Crystal  Space group  Case  Functional  Remark  Result
AlN in the NaCl (B1) structure containing 16.7% zinc and 8.33% vanadium on the metal sites  -  no applied stress, one SQS realization with cell contents Al36Zn8V4N48  r2SCAN+rVV10  not checked against measurements  a 4.099 Å
amorphous Si3N4 with 4.3 NH2 and 4.3 NH per nm²  -  HfCl4 adsorbed on a full inhibitor layer of benzotriazole (bound by benzotriazole + NH2* → C6H4N3* + NH3; 3.4 per nm²), less one molecule per cell,, 1.16 nm² cell  transition-state theory on optB88-vdW//r2SCAN+rVV10  not checked against measurements; one patch of a glass that a learned potential made; the slab has a lower form; with estimated vibrations  E_a(molecular desorption, 250 °C) in the Arrhenius rate law 1.39 eV; log10 of the molecular desorption rate constant in s⁻¹ at 150 °C 2.2; log10 of the molecular desorption rate constant in s⁻¹ at 250 °C 5.4; log10 of the molecular desorption rate constant in s⁻¹ at 350 °C 7.5
2×1 reconstruction of the clean Si(001) surface  -  reaction SiH3Cl(g) → SiH2Cl* + H* (dissociative adsorption; SiH2Cl goes to the Ge atom and H to the Si atom) at neighbouring atoms of two dimers in one row (bare Si and bare Ge), surface cell area 2.36 nm²  rev-vdW-DF2//r2SCAN+rVV10  not checked against measurements  ΔE_ads before reaction (negative if bound) -0.46 eV
HfZrO4 (HZO)  P-1  oxygen-site carbon, chemically ordered alloy, 2i lattice site, neighbour shell of 1 Hf, 2 Zr and 1 O with mean radius 2.20 Å  G0W0 from r2SCAN + r2SCAN relaxation energies  an unsure finite-size correction; the host's gap may be too narrow; not converged with the cell's size; not checked against measurements  (+4/+3) charge transition level above the VBM 2.56 eV
interstitial H in amorphous Ga-Zn oxide (Ga:Zn = 2:1)  -  168-atom sample no. 6  r2SCAN + transition-state theory  a learned potential made the glass; the activation energy is too high, to judge by measurements  effective activation energy of defect diffusion, charge state +1, 100 to 400 °C 1.28 eV; log10 of the Arrhenius prefactor of the diffusivity in cm²/s for charge +1 between 100 and 400 °C -1.1
Ru interstitial in hydrogenated amorphous silicon nitride (a-SiN:H, 20 at.% H)  -  energetically preferred site of each cell, arithmetic mean over cells  DD-PBE0 on r2SCAN geometries  not checked against measurements; the glass is a bond-switching model; charge or spin leaves the guest in some cells; the guest binds to a flaw of the glass in some cells; this method may prefer other sites  (+3/+2) charge transition level above the VBM 0.55 eV
(201)-oriented PdAl surface  P213  outer planes as cut: Al/Al/Pd/Pd at depths of 0.0/0.3/0.5/0.7 Å  rev-vdW-DF2  not checked against measurements  E_vac − E_F 4.6 eV
a 2-atom Ni cluster on monolayer 1T-HfS2  -  unreacted with the surface  r2SCAN+rVV10  this method missed its lab check  energy of the heaped or upright form less the flat-lying form 2.71 eV